First-principles data

Q: What does DFT (PBEsol) give for HfVZn (P4/nmm)?
A: The out-of-plane (c-axis) ρλ product is 30.49 10⁻¹⁶ Ω m².

Q: What does DFT (r2SCAN) give for Hf2Pd3Ag (P4mm)?
A: The out-of-plane (c-axis) ρλ product is 26.59 10⁻¹⁶ Ω m².

Q: What does DFT (r2SCAN) give for BaZn2GeSn (I4mm)?
A: The out-of-plane (c-axis) ρλ product is 53.23 10⁻¹⁶ Ω m².

Q: What does DFT (PBEsol) give for Ti2PtPdGa2 (P-6m2)?
A: The out-of-plane (c-axis) ρλ product is 4.822 10⁻¹⁶ Ω m².

Q: What does DFT (PBEsol) give for CaMg2Pt2 (I4/mmm) (with the lattice vectors of CaMg2Au2)?
A: The out-of-plane (c-axis) ρλ product is 9.105 10⁻¹⁶ Ω m².

Task: estimate the DFT (r2SCAN) result for Ta2W2Ag (I4/mmm).
Answer: out-of-plane (c-axis) ρλ product 22.59 10⁻¹⁶ Ω m²

Q: What does DFT (PBEsol) give for TaGaAs (P4/nmm)?
A: The out-of-plane (c-axis) ρλ product is 23.59 10⁻¹⁶ Ω m².

Q: What does DFT (PBEsol) give for Sr2AgMg (P4/mmm) (with the lattice vectors of Sr2AgZn)?
A: The out-of-plane (c-axis) ρλ product is 11.96 10⁻¹⁶ Ω m².

Q: What does DFT (PBEsol) give for CaZnSi2 (R-3m)?
A: The out-of-plane (c-axis) ρλ product is 30.18 10⁻¹⁶ Ω m².

Q: What does DFT (r2SCAN) give for MoRu2 (P63/mmc)?
A: The out-of-plane (c-axis) ρλ product is 7.121 10⁻¹⁶ Ω m².

Q: What does DFT (r2SCAN) give for SrCu2Cd (R-3m) (remark: doubtful)?
A: The out-of-plane (c-axis) ρλ product is 24.72 10⁻¹⁶ Ω m².

Q: What does DFT (r2SCAN) give for Lu2SbO2 (I4/mmm) (with the lattice vectors of La2SbO2)?
A: The out-of-plane (c-axis) ρλ product is 28690 10⁻¹⁶ Ω m².

Q: What does DFT (PBEsol) give for LaYPd2Ga2 (P-3m1) (with the lattice vectors of LaScPd2Ga2)?
A: The out-of-plane (c-axis) ρλ product is 13.52 10⁻¹⁶ Ω m².

Q: What does DFT (r2SCAN) give for LaAu2ZnAl (I-4m2)?
A: The out-of-plane (c-axis) ρλ product is 19.04 10⁻¹⁶ Ω m².

Q: What does DFT (PBEsol) give for CoGe2 (I4/mcm)?
A: The out-of-plane (c-axis) ρλ product is 16.39 10⁻¹⁶ Ω m².

Q: What does DFT (PBEsol) give for AgLaPt (P4/nmm) (with the lattice vectors of MgLaPt)?
A: The out-of-plane (c-axis) ρλ product is 16.13 10⁻¹⁶ Ω m².

Task: estimate the DFT (r2SCAN) result for MgAgCu (P4/nmm).
Answer: out-of-plane (c-axis) ρλ product 10.70 10⁻¹⁶ Ω m²

Q: What does DFT (r2SCAN) give for LuRuIrGa2 (I-4m2) (with the lattice vectors of LaRuIrGa2)?
A: The out-of-plane (c-axis) ρλ product is 87.39 10⁻¹⁶ Ω m².

Q: What does DFT (r2SCAN) give for SrPtCu4 (P-6m2)?
A: The out-of-plane (c-axis) ρλ product is 17.22 10⁻¹⁶ Ω m².

Q: What does DFT (PBEsol) give for LuScIn (P4/nmm) (with the lattice vectors of LaScIn)?
A: The out-of-plane (c-axis) ρλ product is 16.25 10⁻¹⁶ Ω m².

Task: estimate the DFT (r2SCAN) result for TaMo4 (I4/mmm).
Answer: out-of-plane (c-axis) ρλ product 10.64 10⁻¹⁶ Ω m²

Q: What does DFT (r2SCAN) give for ScPd2Mg2 (P-3m1)?
A: The out-of-plane (c-axis) ρλ product is 11.35 10⁻¹⁶ Ω m².

Task: estimate the DFT (r2SCAN) result for Ti2TaMo3 (P4mm).
Answer: out-of-plane (c-axis) ρλ product 18.86 10⁻¹⁶ Ω m²

Task: estimate the DFT (r2SCAN) result for BaAlAu2Zn (I-4m2) (with the lattice vectors of BaMgAu2Zn).
Answer: out-of-plane (c-axis) ρλ product 30.75 10⁻¹⁶ Ω m²